DFT (PBEsol) run on Mn2IrCo2CuAl2 (#42) finished: energy of formation = -0.33 eV/atom
optB86b-vdW run on TaS2 (Pa-3) (remark: doubtful: it includes the strain energy of another functional's geometry) finished: energy of formation = -0.80 eV/atom; vs expt.: TaS2 (hexagonal): formation enthalpy = -354 kJ/mol (298 K)
DFT (PBEsol) run on CdCoF5 (#71) finished: energy of formation = -1.89 eV/atom
r2SCAN meta-GGA run on LaRuC2 (#63) finished: energy of formation = -0.34 eV/atom
optB88-vdW run on ScAuCd (P4/mmm) finished: energy of formation = -0.54 eV/atom
DFT-LDA run on Ti2FePt9 (#123) (remark: not the ground state; doubtful: it includes the strain energy of another functional's geometry) finished: energy of formation = -0.65 eV/atom
DFT (PBEsol) run on YScAl2N4 (#160) finished: energy of formation = -1.51 eV/atom
DFT-LDA run on Mn2MoN (P-6m2) (remark: doubtful: it includes the strain energy of another functional's geometry) finished: energy of formation = -0.36 eV/atom
optB88-vdW run on MoPd3Rh5 (#44) (remark: doubtful: it includes the strain energy of another functional's geometry) finished: energy of formation = -0.06 eV/atom
r2SCAN meta-GGA run on FeCoNi4Zn2C2 (#139) finished: energy of formation = 0.02 eV/atom
rev-vdW-DF2 run on C9Cl5N (#2) (remark: doubtful: it includes the strain energy of another functional's geometry) finished: energy of formation = 0.24 eV/atom
r2SCAN meta-GGA run on CdTiTeO6 (P-31m) finished: energy of formation = -1.75 eV/atom
HSE06 hybrid DFT run on LaPdAuSn2 (#129) (remark: doubtful: it includes the strain energy of another functional's geometry) finished: energy of formation = -0.86 eV/atom
DFT (PBEsol) run on Fe3Mn3Pt2Ni2 (#6) finished: energy of formation = 0.04 eV/atom
DFT (PBEsol) run on Pb4PtS2Se3 (#160) finished: energy of formation = -0.39 eV/atom
r2SCAN meta-GGA run on CdSc2HfO6 (#187) finished: energy of formation = -3.01 eV/atom